DFT results

[DFT (PBEsol)] monoclinic CdAg2GeTe2Se2 (space group C2), -0.75% (100) biaxial strain (remark: without LO-TO splitting): highest Γ-point phonon frequency = 250 cm^-1
[r2SCAN meta-GGA] tetragonal Cu2SrO2 (space group I41/amd) (remark: without LO-TO splitting): highest Γ-point phonon frequency = 614 cm^-1
[N12] monoclinic NbAsP (space group C2/m), sheared by +3.6% between the [001] and [010] axes (remark: without LO-TO splitting): highest Γ-point phonon frequency = 399 cm^-1
[DFT (PBEsol)] cubic Mg3NF3 (space group Pm-3m) (remark: without LO-TO splitting): highest Γ-point phonon frequency = 586 cm^-1
[r2SCAN+D3(BJ)] trigonal ordered SnS1.5Te0.5 (space group P-3m1), +1% biaxial strain parallel to (0001), zero out-of-plane strain (remark: without LO-TO splitting): highest Γ-point phonon frequency = 307 cm^-1
[DFT (PBEsol)] Mg5S4Te (space group I-4m2), +1% biaxial strain in the (001) plane (remark: without LO-TO splitting): highest Γ-point phonon frequency = 372 cm^-1
[DFT (PBEsol)] monoclinic Al2Cs2P2S (space group C2/m), +1% (001) biaxial strain (remark: without LO-TO splitting): highest Γ-point phonon frequency = 422 cm^-1
[DFT (PBEsol)] Be2LiGaSe4 (space group I-42m) (remark: without LO-TO splitting): highest Γ-point phonon frequency = 517 cm^-1